{"compound": "rhombohedral CuScO2", "method": "PBEsol", "remark": "doubtful", "thermal expansion coefficient along the c axis at 300 K [10⁻⁶/K]": -2.156}
{"compound": "tetragonal BaO2", "space_group": "I4/mmm, tetragonal", "method": "PBEsol", "remark": "doubtful", "thermal expansion coefficient along the c axis at 300 K [10⁻⁶/K]": 7.098}